Calculated properties

compound; symmetry; system; theory; result; expt.
TlRaO3; Pm-3m; -; r2SCAN meta-GGA; bulk modulus 108 GPa; -
delta-TiN; -; -; r²SCAN, from the optical spectrum; plasma energy of the free electrons 7.85 eV; plasma energy = 7 eV
WMoTe2S2; Pmma; (100) surface; r²SCAN+rVV10; surface energy 0.19 J/m2; -
KAu4Ga6; I4/mmm; -; r2SCAN meta-GGA; "density 9.19 g/cm³; energy above competing phases 28 meV/atom; cohesive energy 3.13 eV/atom; states at Fermi level 0.39 per eV per atom"; -